First-principles data

* orthorhombic Cu2NiPd3Sn2 in Pmmm: LDA (remark: doubtful: it includes the strain energy of another functional's geometry) mixing energy relative to Pd2CuSn and Ni2CuSn in the Pmmm structure 10.47 meV per atom
* (100) tetragonal P2PdRhSr surface in I-4m2, 8.3 Å film: PBEsol work function Φ 3.8 eV
* cubic CoNb3 in Pm-3n: r2SCAN V/N 16 Å3/atom
* (001) orthorhombic AsCoV surface in Pnma, 10.3 Å film: PBEsol+SOC work function Φ 4.3 eV
* trigonal Co2La6Rh in P-31m: PET-OMat-S (machine-learned potential) Voigt–Reuss–Hill shear modulus 9.51 GPa, polycrystalline Young's modulus (Hill) 24.96 GPa, elastic constant C11 50.09 GPa, elastic constant C12 21.45 GPa, elastic constant C13 10.79 GPa, elastic constant C33 27.14 GPa
* orthorhombic AlGeO5Y in Pbam: HSE06 theoretical maximum gap around the Fermi energy 5.952 eV, theoretical HOMO-LUMO energy gap ΔEHL 5.952 eV
* orthorhombic Cu5Pd4 in Immm, neutral copper antisite on the palladium site, 27-atom cell: r2SCAN density of states within about 0.4 eV of the Fermi energy 0.446 states/eV per atom
* (11-20) hexagonal HfN4TiZr2 surface in P-6m2, 4.6 Å film: HISS (remark: doubtful: it includes the strain energy of another functional's geometry) surface energy 2.6 J/m²
* cubic Laves phase Co2Nb, arsenic on the cobalt site, 1 in 16: LDA (remark: doubtful: it includes the strain energy of another functional's geometry) substitution energy -1.1 eV
* (110) tetragonal Cu2HfTi3 surface in P4mm, 8.4 Å film: MACE-MPA-0 (machine-learned potential) surface energy 1.7 J/m²
* AgAs2 in P21/c: HISS+SOC electron band mass 0.22 mₑ
* monoclinic HfNZr in P2/m: PBEsol theoretical band-gap energy 0.0 eV